BaLaRh₂N₂ (P-4m2) by r²SCAN -> wavelength of the reflectance dip 610 nm, minimum reflectance of the dip 38 %
Sr₂GaSi (P2₁/m) by r²SCAN -> σ_abs/V for a small spherical nanoparticle in water at λ = 400–700 nm 14 μm²/μm³, σ_abs/V for a small spherical nanoparticle in water at λ = 700–1350 nm 5.0 μm²/μm³